Simulation summary

According to vdW-DF-C09, SnBr2 in No. 62 (-3.6% (001) biaxial strain, out-of-plane dimension fixed) (remark: doubtful) has a directionally averaged hole effective mass (harmonic mean) of 0.504 m0.